Simulation summary

Crystal & Space group & Case & Method & Result \\
\hline
C15 HfW2 & Fd-3m & - & rVV10+SOC & density of states within about 0.2 eV of the Fermi energy 0.454 states/eV per atom \\
Fe$_{2}$Nb & Fd-3m & using the LuFe$_{2}$ cell parameters & DFT (PBEsol) & density of states within about 0.2 eV of the Fermi energy 1.514 states/eV per atom; spin polarization around the Fermi energy -11.28 %; largest single-site spin moment (m$_{max}$) 1.738 μB \\